With ωB97M-V/SMD//B3LYP-D4 with no outer waters, we obtain for [TiCl(OH)₃(H₂O)₂]− in water (distorted octahedron, spin multiplicity 2) a Wiberg bond order of the Ti–Cl bond of 0.51, a minimum titanium–hydroxide Wiberg bond index of 0.57, a max. WBI(Ti–OH) of 0.77, a minimum titanium–water Wiberg bond index of 0.12 and a maximum titanium–water bond order (Wiberg) of 0.23.
Calculations on the aqueous [TiCl(OH)₂(H₂O)₃] complex (spin-1/2 octahedral complex) with ωB97M-V/SMD//B3LYP-D4 with no outer waters yield a Wiberg bond order of the Ti–Cl bond of 0.42, a minimum titanium–hydroxide Wiberg bond index of 0.70, a max. WBI(Ti–OH) of 0.88, a minimum titanium–water Wiberg bond index of 0.23 and a maximum titanium–water bond order (Wiberg) of 0.31.